Computed values

amorphous Ga-Zn-O with Ga:Zn = 2:1, Ga atom (bonded to 5 O; 2.60 Å from the defect) at interstitial H (charge +1; as a hydroxyl; nearest metals Ga at 2.3 Å, Ga at 2.4 Å, Ga at 2.6 Å, Ga at 3.3 Å and Ga at 3.3 Å) by r2SCAN (remark: not checked against measurements; a learned potential made the glass; without the cell's charged background, about 0.2 eV higher per unit of positive charge; with the core hole its sign may differ) -> Ga 1s binding energy shift in the initial-state approximation, relative to the Ga mean in the pristine film 0.18 eV, initial-state Ga 1s core-level binding energy shift relative to the same atom in the defect-free structure 0.14 eV
non-crystalline Ga2O3, Ga atom (neighbours O at 1.91, 1.91, 1.95, 1.96, 1.98 and 2.29 Å; nearest metal Ga at 2.88 Å; 2.48 Å from the defect) at interstitial H (charge +1; as a hydroxyl; nearest metals Ga at 2.4 Å, Ga at 2.5 Å, Ga at 2.5 Å, Ga at 2.6 Å and Ga at 3.0 Å) by r2SCAN (remark: not checked against measurements; a learned potential made the glass; without the cell's charged background, about 0.2 eV higher per unit of positive charge; with the core hole its sign may differ) -> Ga 1s binding energy shift in the initial-state approximation, relative to the Ga mean in the pristine film -0.25 eV, initial-state Ga 1s core-level binding energy shift relative to the same atom in the defect-free structure 0.29 eV
amorphous In-Ga-Zn oxide (In:Ga:Zn = 2:3:1), Ga atom (bonded to 5 O; 2.76 Å from the defect) at an O vacancy (charge 0; the missing O was bonded to 2 In and 2 Ga; nearest metals Ga at 1.6 Å, In at 1.8 Å, In at 2.5 Å, Ga at 2.8 Å and Zn at 2.9 Å) by r2SCAN (remark: not checked against measurements; a learned potential made the glass; with the core hole its sign may differ) -> Ga 1s binding energy shift in the initial-state approximation, relative to the Ga mean in the pristine film 0.56 eV, initial-state Ga 1s core-level binding energy shift relative to the same atom in the defect-free structure 0.44 eV
amorphous Ga-Zn-O with Ga:Zn = 1:1, Ga atom (bonded to 4 O; 3.66 Å from the defect) at interstitial H (charge +1; as a hydroxyl; nearest metals Zn at 2.3 Å, Ga at 2.3 Å, Zn at 2.4 Å, Ga at 2.6 Å and Ga at 2.6 Å) by r2SCAN (remark: not checked against measurements; a learned potential made the glass; without the cell's charged background, about 0.2 eV higher per unit of positive charge; with the core hole its sign may differ) -> Ga 1s binding energy shift in the initial-state approximation, relative to the Ga mean in the pristine film 0.28 eV, initial-state Ga 1s core-level binding energy shift relative to the same atom in the defect-free structure 0.14 eV